Calculated properties

Formula; Symmetry; Case; Functional; net magnetic moment of the simulation cell (spin only) [μ_B]; Largest on-site spin moment [μ_B]
YSeH; P-6m2; Sb substituting for Se, 1 in 8; r²SCAN+rVV10; 0.926; 0.259
vanadium nickel silicide (VNiSi); F-43m, No. 216; Fe-on-Ni substitution, 12.5% Fe-doped; DFT-PBEsol; 5.232; 0.789